We ran Stillinger-Weber (force field) on ordered ZnTe0.5Se0.5 (P-4m2) and found that its highest zone-centre vibration of the computed cell is 313.5 cm⁻¹ and its energy of mixing from ZnTe and ZnSe in the F-43m structure is 16.90 meV/atom.
We ran PBEsol on Rb2BrI (P4/mmm) and found that its highest zone-centre vibration of the computed cell is 92.48 cm⁻¹.
We ran PBEsol on MgAl2S4 (Fd-3m) and found that its highest zone-centre vibration of the computed cell is 422.8 cm⁻¹.
When CuAu-I Ga0.5Al0.5As is calculated with SevenNet-0 (machine-learned potential), the highest zone-centre vibration of the computed cell is 314.1 cm⁻¹.
When ordered Rb0.25Na0.75O3 (I-42m) is calculated with SevenNet-l3i5 (machine-learned potential), the highest zone-centre vibration of the computed cell is 1042 cm⁻¹ and the energy of mixing from NaO3 and RbO3 in the I4/mcm structure is 9.063 meV/atom.
We ran PBEsol on wurtzite CSn and found that its highest zone-centre vibration of the computed cell is 639.7 cm⁻¹.
We ran MACE-MPA-0 (machine-learned potential) on CGeO8SiSn (Imm2) and found that its highest zone-centre vibration of the computed cell is 2472 cm⁻¹.
When lanthanum scandium yttrium oxide (LaScY2O6) (Cm) is calculated with MACE-MPA-0+D3(BJ) (machine-learned potential), the highest zone-centre vibration of the computed cell is 587.9 cm⁻¹.
We ran PBEsol on AgH4LiN2 (Fdd2) and found that its highest zone-centre vibration of the computed cell is 3400 cm⁻¹.
We ran PET-OMAD-S (machine-learned potential) on Hf2N6Nb2TiZr (C2) and found that its highest zone-centre vibration of the computed cell is 606.3 cm⁻¹ and its energy of mixing from HfTiNbN3 and HfZrNbN3 in the Imm2 structure is 3.635 meV/atom.
When a sheet of HfZrPtS6 is calculated with PBE, the highest zone-centre vibration of the computed cell is 322.6 cm⁻¹.
When half-Heusler CdLiP is calculated with PET-OMAD-S+D3(BJ) (machine-learned potential), the highest zone-centre vibration of the computed cell is 345.3 cm⁻¹.